When the clean p(2×2)-reconstructed Ge(100) surface with asymmetric (buckled) dimers after uptake of 4.7 Br atoms/nm² (cell area 1.28 nm²) is calculated with rev-vdW-DF2//r²SCAN+rVV10 (remark: r2SCAN+rVV10 missed its lab check on level shifts), the shift of the vacuum level from the unmodified surface, relative to the potential deep in the slab is 1.01 eV.
When gaseous CH2NMe2 (name: dimethylaminomethyl radical) is calculated with ωB97M-V//ωB97X-D3(BJ) (remark: not checked against measurements; the ion is at best metastable), the vertical photodetachment energy of the anion is 0.22 eV.
We ran optB88-vdW//r²SCAN+rVV10 on dimethylbis(methylcyclopentadienyl)hafnium adsorbed on a full inhibitor layer of aniline (bound by aniline + OH* → C6H6N* + H2O; 4.2 per nm²) on a-HfO2 with an OH site density of 6.7 sites/nm² (supercell area of 1.19 nm²) (remark: not checked against measurements; crowded by its periodic images; one patch of a glass that a learned potential made) and found that its E_ads of the molecule (negative = bound) is -0.96 eV.
We ran ωB97M-V//ωB97X-D3(BJ) on the gas-phase dissociation MoCpH(CO)⁺ → MoH(CO)⁺ + Cp (remark: not checked against measurements) and found that its energy of dissociation at 0 K is 4.29 eV.
We ran optB88-vdW//rev-vdW-DF2 on Rh3Si4 (space group Pnma) and found that its harmonic formation enthalpy at 298 K is -0.608 eV/atom.
We ran r²SCAN + SOC + Boltzmann transport with a constant relaxation time on CaRh2Si2 (space group I4/mmm) (r2SCAN structure) (remark: the same calculation in r2SCAN missed its lab check on Hall coefficients for a constant mean free path; the mean Hall coefficient's sign depends on the scattering that is assumed) and found that its ordinary Hall effect (OHE) coefficient in a weak a-axis magnetic field at 295 K (negative for electrons) is 3.49 ×10⁻¹⁰ m³/C, its ordinary Hall coefficient R0 in the low-field limit (T = 295 K, H ∥ c, negative for electrons) is -0.321 ×10⁻¹⁰ m³/C and its directional mean of the ordinary Hall coefficient for ωcτ ≪ 1 at 295 K (RH < 0 for electrons) is 2.22 ×10⁻¹⁰ m³/C.
When a 4-atom Ru cluster on hydroxylated α-Al2O3(0001), with 15.3 bridging OH per nm² (lowest-lying isomer found, unreacted with the support) is calculated with HSE06+D3(BJ)//r²SCAN+rVV10 (remark: the same calculation in r2SCAN+rVV10 missed its lab check; its magnetic state differs between methods; the flat form isn't level), the binding energy per atom relative to free atoms (positive = bound) is 2.56 eV and the splitting energy into 2-atom + 2-atom adsorbed clusters is 2.57 eV.
When gaseous TaCl2 (name: tantalum dichloride) is calculated with ωB97M-V without VV10//ωB97X-D3(BJ) (remark: not checked against measurements; a ground state's spin is unsure), the static isotropic electronic polarizability α_iso is 11.2 Å³.
We ran transition-state theory on r²SCAN+rVV10 on the reaction O-H* + MoO2(acac)2 → O-MoO(OH)(acac)2* (MoO2(acac)2 = bis(acetylacetonato)dioxomolybdenum) on a-TiO2 with an OH site density of 4.1 sites/nm² (1.46 nm² surface unit cell, gas-phase pressure of 10 Pa) (remark: this method missed its lab check on sticking probabilities; a higher saddle may lie on the way; a lower path may exist; a lower, reacted state exists; one patch of a glass that a learned potential made; with estimated vibrations) and found that its log10 of the pre-exponential factor for the reaction from the adsorbed state in s⁻¹ at 250 °C is 12.1 and its lg(k/s⁻¹) for the reaction starting from the adsorbed state, 250 °C is 1.5.
We ran r2SCAN on wz-AlN with a cation-site B concentration of 16.7% ((0001) film, in-plane biaxial strain +1%, a single quasi-random Al40B8N48 configuration) (remark: the same calculation in r2SCAN+rVV10 missed its lab check) and found that its thickness coupling coefficient kt² is 5.8 %.
We ran PBEsol on polar orthorhombic (Pca21) ZrO2 with Al on 6.25% of the cation sites, Ce on 3.12% of the cation sites and compensating vacancies on 1.56% of the O sites (stress-free, one quasi-random Zr29Al2CeO63 cell, uniform polarization reversal with oxygen crossing the cation planes, through Pbcm) (remark: the same calculation in r2SCAN+rVV10 missed its lab check; real films switch at far lower fields) and found that its ideal coercive field from the steepest point of the switching energy profile, forward is 13.9 MV/cm and its intrinsic coercive field from the maximum slope of the switching path, backward is 13.5 MV/cm.
We ran DD-r²SCAN on Ge on La's site next to a vacancy of O in hexagonal La2O3 (space group P-3m1) (in its lowest form at each charge) (remark: not checked against measurements) and found that its lowest principal elastic dipole moment at charge +1 and EF = Ev (positive sign: defect expands the lattice) is -8.6 eV, its intermediate principal value of the elastic dipole tensor (positive = expansive) for charge state +1, Fermi level at the VBM is -7.3 eV and its maximum eigenvalue of the elastic dipole tensor Pij for q = +1 and EF = E_VBM (positive = expansive) is 4.7 eV.